Calculated properties

clinocervantite (SbO$_{2}$), (001)-oriented surface, 6.5 Å slab
functional: PBE+D3(BJ)
remark: doubtful: it includes the strain energy of another functional's geometry
specific surface energy: 1.6 J m-2

(100) ordered Sn$_{0.5}$Si$_{0.5}$O$_{2}$ surface (space group P2$_{1}$, no. 4), 9.3 Å slab
functional: PBE
specific surface energy: 0.4 J m-2

(110) AgLiTe surface (space group F-43m, no. 216), 6.9 Å slab
functional: PBE
remark: doubtful: it includes the strain energy of another functional's geometry
specific surface energy: 0.2 J m-2

HfLiGa (space group P-6m2), (11-20) surface, 11.0 Å film
functional: PBEsol
remark: doubtful: it includes the strain energy of another functional's geometry
specific surface energy: 1.6 J m-2

(110) PdCoFe surface (space group I4mm, no. 107), 3.9 Å slab
functional: PBEsol
specific surface energy: 2.2 J m-2

Al6P4SbAs (space group Cm), (010) surface, 17.9 Å film
functional: PBEsol
specific surface energy: 1.0 J m-2

WGe2 (space group I4/mmm), (100) surface, 11.6 Å film
functional: PBE
remark: doubtful: it includes the strain energy of another functional's geometry
specific surface energy: 1.9 J m-2

(001) rock-salt YN surface, 4.9 Å slab
functional: PBE
specific surface energy: 0.9 J m-2

(001) ordered Hf$_{0.5}$Ti$_{0.5}$O$_{2}$ surface (space group C2/m, no. 12), 14.4 Å slab
functional: r2SCAN
remark: doubtful: it includes the strain energy of another functional's geometry
specific surface energy: 1.6 J m-2

(10-10) TiTa$_{2}$C$_{3}$ surface (space group P-3m1, no. 164), 10.8 Å slab
functional: PBEsol
specific surface energy: 4.1 J m-2

(001) InCl surface (space group Cmcm, no. 63), 6.8 Å slab
functional: PBEsol
remark: doubtful: it includes the strain energy of another functional's geometry
specific surface energy: 0.2 J m-2

(010) AlGa$_{3}$N$_{2}$P$_{2}$ surface (space group Cm, no. 8), 7.0 Å slab
functional: LDA
remark: doubtful: it includes the strain energy of another functional's geometry
specific surface energy: 1.0 J m-2

(10-10) Hf$_{2}$CN surface (space group P-3m1, no. 164), 11.0 Å slab
functional: PBE
remark: doubtful: it includes the strain energy of another functional's geometry
specific surface energy: 2.5 J m-2

Si2CGe (space group P3m1), (11-20) surface, 5.1 Å film
functional: PET-OMAD-S (machine-learned potential)
specific surface energy: 0.7 J m-2

B2 MgSc (space group Pm-3m), (110) surface, 10.1 Å film
functional: PBEsol
specific surface energy: 1.1 J m-2

Ca3BN3 (space group P4/mmm), (110) surface, 10.1 Å film
functional: optB88-vdW
remark: doubtful: it includes the strain energy of another functional's geometry
specific surface energy: 0.9 J m-2

(110) rock-salt LiCl surface (space group Fm-3m, no. 225), 19.7 Å slab
functional: r2SCAN
specific surface energy: 0.4 J m-2

(0001) Cu$_{3}$AuO$_{2}$ surface (space group R-3m, no. 166), 8.7 Å slab
functional: WC
remark: doubtful: it includes the strain energy of another functional's geometry
specific surface energy: 0.7 J m-2

(11-20) CaKCO$_{3}$F surface (space group P-6m2, no. 187), 5.2 Å slab
functional: PET-OMAD-S+D3(BJ) (machine-learned potential)
specific surface energy: 0.6 J m-2

(001) SnF$_{2}$ surface (space group P4$_{1}$2$_{1}$2, no. 92), 6.3 Å slab
functional: PBEsol
remark: doubtful: it includes the strain energy of another functional's geometry
specific surface energy: 0.3 J m-2

(10-10) NiAs-type MgTe surface (space group P6$_{3}$/mmc, no. 194), 18.3 Å slab
functional: PBE
specific surface energy: 0.4 J m-2

(110) alpha-SnS surface, 3.8 Å slab
functional: MS2
specific surface energy: 0.3 J m-2

(101) tetragonal LaOCl surface, 14.2 Å slab
functional: BLYP
remark: doubtful: it includes the strain energy of another functional's geometry
specific surface energy: 0.7 J m-2

alpha-MoSi2 (space group I4/mmm), (110) surface, 13.5 Å film
functional: PBEsol
specific surface energy: 2.4 J m-2

(11-20) ordered Ba$_{0.5}$Sr$_{0.5}$F$_{2}$ surface (space group R-3m, no. 166), 8.6 Å slab
functional: PET-MAD-S 1.6 (machine-learned potential)
specific surface energy: 0.5 J m-2

(111) W surface (space group Pm-3n, no. 223), 5.5 Å slab
functional: spline MEAM (force field)
specific surface energy: 3.1 J m-2
experiment: W (Im-3m): mean surface energy 3 J/m²

(001) orthorhombic perovskite AlScO$_{3}$ surface, 9.8 Å slab
functional: PBE
remark: doubtful: it includes the strain energy of another functional's geometry
specific surface energy: 1.6 J m-2

(11-20) NbScC$_{2}$ surface (space group R-3m, no. 166), 6.4 Å slab
functional: PBEsol
specific surface energy: 3.1 J m-2

ZnBi2O6 (space group P42/mnm), (001) surface, 9.9 Å film
functional: WC
remark: doubtful: it includes the strain energy of another functional's geometry
specific surface energy: 1.8 J m-2

(001) TiSiGe surface (space group P2/c, no. 13), 12.0 Å slab
functional: PBE
remark: doubtful: it includes the strain energy of another functional's geometry
specific surface energy: 1.6 J m-2

(010) AlInSc$_{2}$N$_{4}$ surface (space group C2/m, no. 12), 4.8 Å slab
functional: PBE
specific surface energy: 2.3 J m-2

(110) ordered NaBr$_{0.5}$Cl$_{0.5}$ surface (space group P4/mmm, no. 123), 8.7 Å slab
functional: PBE+D3(BJ)
remark: doubtful: it includes the strain energy of another functional's geometry
specific surface energy: 0.3 J m-2